Relaxed structures from a DFT study of these cases:
- the etch step (*Si)2(*SiF)SiF + F2(g) → (*Si)(*SiF)SiF2 + *SiF (F2 breaking the Si-Si back bond; doped with P; P in place of a subsurface Si, two bonds from the site) on Si(100)-(2×1), with one F on each dimer atom
- the etch step F2(g) → F (on a further Si) + F (on the site's neighbour Si), with the surface's P-Si and Si-Si parted (the first reaction of F2 near the Si-Si back bond of (*Si)2(*SiF)SiF; doped with P; P in place of a subsurface Si, two bonds from the site) on Si(100)-(2×1), with one F on each dimer atom

They can include metastable forms, forms that only their symmetry keeps from distorting, and reference structures, such as a clean host or a free molecule. Many lattices were held, and may come from another functional. Learned potentials proposed many of the starting structures, and made any amorphous part.

A slab (10 F, 16 H, 1 P and 55 Si atoms, net moment 1 μB), relaxed in r2SCAN+rVV10 with the first 32 atoms held:
82
Lattice="10.8715 0 0 0 10.8715 0 0 0 25" pbc="T T F"
H 0.806 0.806 6.004
H 6.24 0.804 6
H 1.912 1.912 6.004
H 7.35 1.914 6
H 3.523 3.523 6.004
H 8.957 3.522 6
H 4.63 4.63 6.004
H 10.068 4.632 6
H 0.804 6.24 6
H 6.241 6.241 6.004
H 1.914 7.35 6
H 7.348 7.348 6.004
H 3.522 8.957 6
H 8.959 8.959 6.004
H 4.632 10.068 6
H 10.066 10.066 6.004
Si 0 0 6.927
Si 5.436 0 6.927
Si 2.718 2.718 6.927
Si 8.154 2.718 6.927
Si 0 5.436 6.927
Si 5.436 5.436 6.927
Si 2.718 8.154 6.927
Si 8.154 8.154 6.927
Si 4.077 1.359 8.286
Si 9.513 1.359 8.286
Si 1.359 4.077 8.286
Si 6.795 4.077 8.286
Si 4.077 6.795 8.286
Si 9.513 6.795 8.286
Si 1.359 9.513 8.286
Si 6.795 9.513 8.286
Si 8.143 0.009 9.641
Si 0 2.728 9.635
Si 5.463 2.696 9.641
Si 8.172 5.405 9.639
Si 2.695 5.466 9.647
Si 0.013 8.138 9.641
Si 5.403 8.172 9.639
Si 2.732 10.865 9.638
Si 1.364 1.361 10.948
Si 4.053 4.05 10.923
Si 6.801 6.804 10.922
Si 9.523 9.519 10.939
Si 6.791 1.347 11.049
Si 9.532 4.075 11.029
Si 4.064 9.513 11.037
Si 1.359 6.806 11.063
P 5.416 5.43 12.174
Si 2.739 2.701 12.303
Si 8.157 8.146 12.264
Si 0.027 10.857 12.277
Si 8.179 2.708 12.387
Si 10.865 5.438 12.431
Si 2.662 8.227 12.433
Si 5.433 10.847 12.426
Si 6.791 4.212 13.569
Si 4.174 6.793 13.571
Si 3.978 1.294 13.735
Si 9.556 1.297 13.705
Si 1.324 3.947 13.709
Si 9.505 6.882 13.719
Si 6.861 9.47 13.713
Si 1.396 9.718 13.809
Si 5.283 2.899 14.776
Si 2.905 5.249 14.794
Si 7.675 5.979 14.848
Si 5.96 7.648 14.851
Si 10.446 8.702 14.886
Si 8.678 10.361 14.905
Si 0.422 2.177 14.997
Si 2.317 0.697 15.342
F 4.136 4.125 15.428
F 5.941 2.48 16.151
F 2.462 5.873 16.176
F 7.957 5.441 16.33
F 5.444 7.94 16.339
F 2.892 1.883 16.371
F 10.774 2.747 16.404
F 10.76 8.27 16.4
F 2.473 10.403 16.442
F 8.284 10.75 16.411

A slab (10 F, 16 H, 1 P and 55 Si atoms, net moment 1 μB), relaxed in r2SCAN+rVV10 with the first 32 atoms held:
82
Lattice="10.8715 0 0 0 10.8715 0 0 0 25" pbc="T T F"
H 0.806 0.806 6.004
H 6.24 0.804 6
H 1.912 1.912 6.004
H 7.35 1.914 6
H 3.523 3.523 6.004
H 8.957 3.522 6
H 4.63 4.63 6.004
H 10.068 4.632 6
H 0.804 6.24 6
H 6.241 6.241 6.004
H 1.914 7.35 6
H 7.348 7.348 6.004
H 3.522 8.957 6
H 8.959 8.959 6.004
H 4.632 10.068 6
H 10.066 10.066 6.004
Si 0 0 6.927
Si 5.436 0 6.927
Si 2.718 2.718 6.927
Si 8.154 2.718 6.927
Si 0 5.436 6.927
Si 5.436 5.436 6.927
Si 2.718 8.154 6.927
Si 8.154 8.154 6.927
Si 4.077 1.359 8.286
Si 9.513 1.359 8.286
Si 1.359 4.077 8.286
Si 6.795 4.077 8.286
Si 4.077 6.795 8.286
Si 9.513 6.795 8.286
Si 1.359 9.513 8.286
Si 6.795 9.513 8.286
Si 8.15 0.007 9.635
Si 5.448 2.708 9.634
Si 10.855 2.739 9.634
Si 8.171 5.41 9.641
Si 2.703 5.461 9.646
Si 0.022 8.142 9.644
Si 5.412 8.164 9.649
Si 2.742 10.837 9.646
Si 1.366 1.366 10.914
Si 4.111 4.115 10.947
Si 6.766 6.754 10.939
Si 6.785 1.345 11.013
Si 9.525 9.517 10.954
Si 9.523 4.081 11.056
Si 1.365 6.805 11.06
Si 4.07 9.488 11.084
Si 2.713 2.732 12.249
Si 0.003 0.056 12.294
P 5.343 5.534 12.265
Si 8.135 8.142 12.259
Si 5.447 0 12.419
Si 8.099 2.737 12.38
Si 10.866 5.469 12.442
Si 2.699 8.141 12.486
Si 6.676 4.21 13.56
Si 9.458 1.321 13.698
Si 4.049 1.435 13.668
Si 1.403 4.04 13.687
Si 9.458 6.869 13.739
Si 6.814 9.438 13.709
Si 1.29 9.591 13.741
Si 3.716 7.029 14.352
Si 4.973 3.226 14.846
Si 0.203 2.465 14.897
Si 7.605 5.944 14.853
Si 10.353 8.687 14.949
Si 8.604 10.364 14.92
Si 3.197 4.824 14.986
Si 5.918 7.669 14.985
Si 2.809 10.863 15.024
F 2.745 7.666 15.519
F 3.995 9.938 15.583
F 2.176 0.628 16.342
F 5.504 2.839 16.306
F 10.56 3.037 16.298
F 7.945 5.41 16.325
F 8.211 10.774 16.417
F 2.778 4.902 16.533
F 5.878 8.056 16.542
F 10.708 8.32 16.464

A slab (10 F, 16 H, 1 P and 55 Si atoms, net moment 1 μB), relaxed in r2SCAN+rVV10 with the first 32 atoms held:
82
Lattice="10.8715 0 0 0 10.8715 0 0 0 22.5" pbc="T T F"
H 0.806 0.806 6.004
H 6.24 0.804 6
H 1.912 1.912 6.004
H 7.35 1.914 6
H 3.523 3.523 6.004
H 8.957 3.522 6
H 4.63 4.63 6.004
H 10.068 4.632 6
H 0.804 6.24 6
H 6.241 6.241 6.004
H 1.914 7.35 6
H 7.348 7.348 6.004
H 3.522 8.957 6
H 8.959 8.959 6.004
H 4.632 10.068 6
H 10.066 10.066 6.004
Si 0 0 6.927
Si 5.436 0 6.927
Si 2.718 2.718 6.927
Si 8.154 2.718 6.927
Si 0 5.436 6.927
Si 5.436 5.436 6.927
Si 2.718 8.154 6.927
Si 8.154 8.154 6.927
Si 4.077 1.359 8.286
Si 9.513 1.359 8.286
Si 1.359 4.077 8.286
Si 6.795 4.077 8.286
Si 4.077 6.795 8.286
Si 9.513 6.795 8.286
Si 1.359 9.513 8.286
Si 6.795 9.513 8.286
Si 2.713 0.026 9.617
Si 8.135 0.013 9.636
Si 5.451 2.699 9.641
Si 10.855 2.74 9.647
Si 2.697 5.456 9.641
Si 0.022 8.116 9.636
Si 5.409 8.173 9.627
Si 8.199 5.395 9.65
Si 1.361 1.386 10.949
Si 4.038 4.044 10.932
Si 6.807 6.798 10.902
Si 9.511 9.491 10.904
Si 6.788 1.359 11.046
Si 4.087 9.576 10.971
Si 9.554 4.082 11.095
Si 1.351 6.771 11.067
P 5.427 5.444 12.133
Si 10.849 10.867 12.214
Si 2.71 2.717 12.336
Si 8.162 8.127 12.252
Si 2.707 8.255 12.296
Si 8.121 2.736 12.416
Si 5.43 10.861 12.42
Si 0.063 5.402 12.544
Si 4.273 6.954 13.419
Si 6.65 4.178 13.612
Si 4.009 1.339 13.728
Si 9.488 1.253 13.654
Si 9.466 6.827 13.722
Si 6.851 9.453 13.678
Si 1.28 9.551 13.661
Si 1.383 3.9 13.89
F 3.235 5.972 14.203
Si 7.615 5.94 14.844
Si 2.165 0.436 14.913
Si 0.374 2.067 14.911
Si 5.031 3.071 14.934
Si 5.959 7.665 14.858
Si 10.364 8.651 14.886
Si 8.64 10.344 14.886
Si 2.99 4.075 15.663
F 5.863 2.529 16.198
F 7.927 5.433 16.332
F 5.415 8 16.325
F 10.745 2.426 16.392
F 10.77 8.283 16.392
F 8.254 10.732 16.391
F 2.559 10.843 16.392
F 3.039 5.345 16.611
F 2.574 2.896 16.678

A slab (10 F, 16 H, 1 P and 55 Si atoms, net moment 1 μB), relaxed in r2SCAN+rVV10 with the first 32 atoms held:
82
Lattice="10.8715 0 0 0 10.8715 0 0 0 22.5" pbc="T T F"
H 0.806 0.806 6.004
H 6.24 0.804 6
H 1.912 1.912 6.004
H 7.35 1.914 6
H 3.523 3.523 6.004
H 8.957 3.522 6
H 4.63 4.63 6.004
H 10.068 4.632 6
H 0.804 6.24 6
H 6.241 6.241 6.004
H 1.914 7.35 6
H 7.348 7.348 6.004
H 3.522 8.957 6
H 8.959 8.959 6.004
H 4.632 10.068 6
H 10.066 10.066 6.004
Si 0 0 6.927
Si 5.436 0 6.927
Si 2.718 2.718 6.927
Si 8.154 2.718 6.927
Si 0 5.436 6.927
Si 5.436 5.436 6.927
Si 2.718 8.154 6.927
Si 8.154 8.154 6.927
Si 4.077 1.359 8.286
Si 9.513 1.359 8.286
Si 1.359 4.077 8.286
Si 6.795 4.077 8.286
Si 4.077 6.795 8.286
Si 9.513 6.795 8.286
Si 1.359 9.513 8.286
Si 6.795 9.513 8.286
Si 8.138 0.017 9.634
Si 5.461 2.71 9.641
Si 10.865 2.726 9.625
Si 8.138 5.424 9.621
Si 2.707 5.465 9.639
Si 0.034 8.131 9.634
Si 5.4 8.175 9.648
Si 2.742 10.841 9.655
Si 1.38 1.378 10.929
Si 4.086 4.094 10.928
Si 6.79 6.813 10.933
Si 9.535 9.517 10.895
Si 6.784 1.356 11.038
Si 9.47 4.055 10.965
Si 1.372 6.789 11.057
Si 4.064 9.48 11.087
P 5.442 5.443 12.239
Si 8.167 8.179 12.218
Si 0.031 10.86 12.231
Si 2.727 2.765 12.256
Si 10.777 5.431 12.314
Si 5.415 0.021 12.429
Si 8.163 2.716 12.386
Si 2.747 8.081 12.507
Si 1.203 3.965 13.567
Si 6.776 4.167 13.63
Si 9.487 6.877 13.643
Si 6.905 9.537 13.643
Si 9.574 1.299 13.667
Si 3.998 1.434 13.701
Si 1.333 9.558 13.716
Si 4.267 6.715 13.796
F 1.949 5.075 14.508
Si 7.714 5.987 14.843
Si 6.083 7.758 14.849
Si 2.202 0.515 14.906
Si 0.463 2.193 14.901
Si 5.118 3.072 14.921
Si 10.382 8.661 14.876
Si 8.688 10.384 14.878
Si 4.132 5.117 15.623
F 5.87 2.417 16.181
F 8.166 5.485 16.292
F 5.6 8.225 16.306
F 2.605 0.152 16.414
F 0.072 2.622 16.393
F 10.738 8.246 16.383
F 8.29 10.761 16.384
F 5.4 5.546 16.527
F 2.975 5.174 16.701
